DFT results

FeLi2P2S6 [P312, No. 149] by DFT (PBEsol) → unit-cell edge length a 5.929 Å, c-axis lattice parameter 6.465 Å
Ge3Si5 [Pmm2, No. 25], +1.5% biaxial strain in the (001) plane by DFT (PBEsol) → unit-cell edge length a 3.969 Å, cell length b 7.935 Å, c-axis lattice parameter 5.456 Å
GaAgNiMn [P4mm, No. 99] by DFT (PBE) → unit-cell edge length a 2.870 Å, c-axis lattice parameter 6.907 Å, mass density 8.500 g/cc, average nearest-neighbor distance 2.578 Å, minimum nearest-neighbour distance 2.463 Å
W2TaTi [P-3m1, No. 164], hafnium-for-titanium substitution (next to 6 Ta and 8 W), 16.7% Hf-doped by DFT (r2SCAN) → unit-cell edge length a 4.549 Å, c-axis lattice parameter 11.16 Å, avg. dopant–NN distance (14 neighbors) 3.009 Å, relative variation of the volume per atom 1.091 %
In4P2AsSb [R3m, No. 160], germanium-for-indium substitution (next to 3 P and 1 Sb), 1 of 16 replaced by DFT (PBE) → unit-cell edge length a 4.370 Å, c-axis lattice parameter 42.75 Å, avg. dopant–NN distance (4 neighbors) 2.595 Å, relative variation of the volume per atom -0.562 %
cubic Rb2TeBr6, potassium-for-rubidium substitution, 1 of 8 replaced by DFT (r2SCAN) → unit-cell edge length a 10.85 Å, avg. dopant–NN distance (12 neighbors) 3.817 Å, relative variation of the volume per atom -0.361 %
Nb3TaAl4O16 [Immm, No. 71], scandium-for-aluminum substitution (site 1 of 2), 1 of 4 replaced by DFT (r2SCAN) → unit-cell edge length a 6.415 Å, cell length b 6.617 Å, c-axis lattice parameter 12.10 Å, avg. dopant–NN distance (6 neighbors) 2.096 Å, relative variation of the volume per atom 3.805 %
MoTaCN [P-6m2, No. 187], oxygen-for-nitrogen substitution, 1 of 8 replaced by DFT (PBEsol) → unit-cell edge length a 3.638 Å, c-axis lattice parameter 4.267 Å, avg. dopant–NN distance (5 neighbors) 2.294 Å, relative variation of the volume per atom 0.946 %
SnFe3 [P6_3/mmc, No. 194] by DFT (PBEsol) → unit-cell edge length a 5.352 Å, c-axis lattice parameter 4.253 Å; vs experiment: a = 5.46, c = 4.36 Å (DO19)
SnGe3 [P3m1, No. 156], phosphorus-for-tin substitution (next to 1 Ge and 3 Sn), 11.1% P-doped by DFT (r2SCAN) → unit-cell edge length a 4.151 Å, c-axis lattice parameter 20.50 Å, avg. dopant–NN distance (4 neighbors) 2.520 Å, relative variation of the volume per atom -1.363 %
AlGa2PAs2 [P3m1, No. 156] by DFT (PBE) → unit-cell edge length a 4.006 Å, c-axis lattice parameter 9.803 Å
MnSiSb2 [P3m1, No. 156] by DFT (PBEsol) → unit-cell edge length a 4.027 Å, c-axis lattice parameter 7.533 Å, mass density 5.125 g/cc, average nearest-neighbor distance 2.593 Å, minimum nearest-neighbour distance 2.587 Å